DFT results

Calculations on HfSbPS₆ (P1̄) with r2SCAN+rVV10 yield a mean atomic volume of 24 Å3/atom.

With DFT-r2SCAN, we obtain for orthorhombic intermetallic Ba$_3$ScRhBi$_4$ (No. 38) (spin polarization neglected) a mean atomic volume of 34 Å3/atom.